Sc4Zn (C2/m) by PBEsol → mass density 3.78 g/cm3, E$_{compound}$ − E$_{competing}$ phases 42 meV per atom, density of states at the Fermi energy 1.45 per eV per atom
CoGeS (Pbca) by r2SCAN → mass density 6.38 g/cm3, E$_{compound}$ − E$_{competing}$ phases 71 meV per atom, E$_{coh}$ 4.16 eV/atom
ThMo$_2$Si$_2$C (P4/mmm) by r2SCAN → mass density 8.51 g/cm3, E$_{compound}$ − E$_{competing}$ phases -49 meV per atom, E$_{coh}$ 6.24 eV/atom, density of states at the Fermi energy 0.41 per eV per atom
ZrSiTe (P4/nmm) by r2SCAN+D4 → mass density 6.05 g/cm3, E$_{compound}$ − E$_{competing}$ phases -41 meV per atom, density of states at the Fermi energy 0.22 per eV per atom [expt.: density 6.309 g/cm³ (tetragonal, X-ray density from lattice parameters)]
CaB$_2$C$_6$ (Fmm2) by r2SCAN+rVV10 → mass density 2.18 g/cm3, E$_{compound}$ − E$_{competing}$ phases 47 meV per atom, E$_{coh}$ 6.99 eV/atom
cubic Laves phase SrPd2 (Fd-3m) by r2SCAN → mass density 8.23 g/cm3, E$_{compound}$ − E$_{competing}$ phases -63 meV per atom, E$_{coh}$ 3.99 eV/atom, density of states at the Fermi energy 0.32 per eV per atom [expt.: density 8.474 g/cm³ (Cu2Mg type (C15))]
lisiguangite (BiCuPtS$_3$) by r2SCAN+rVV10 → mass density 7.86 g/cm3, E$_{compound}$ − E$_{competing}$ phases -49 meV per atom, E$_{coh}$ 4.14 eV/atom
Lu$_3$Se$_2$S$_2$ (C2/m) by r2SCAN+rVV10 → mass density 7.50 g/cm3, E$_{compound}$ − E$_{competing}$ phases 18 meV per atom, E$_{coh}$ 5.79 eV/atom, density of states at the Fermi energy 0.26 per eV per atom